Calculated properties

compound; symmetry; theory; result
LaMoN₂H; P4/mmm; DFT (r2SCAN); "density 7.31 g/cm³; cohesive energy 5.28 eV/atom; states at Fermi level 0.25 per eV per atom"
V₂H; P4₂/mmc; DFT (r2SCAN); "density 5.71 g/cm³; energy above competing phases 108 meV/atom; cohesive energy 3.97 eV/atom; states at Fermi level 0.37 per eV per atom"